With r2SCAN, we obtain for NbTaN2 (Pbcm) (superlattice period 2 + 2) a density of states N(E) averaged over approximately EF ± 0.4 eV of 0.179 states/eV per atom.

Calculations on NbGeO4 (Cmmm) (superlattice period 1 + 1) with PBEsol yield a formation enthalpy of -2.2 eV per atom.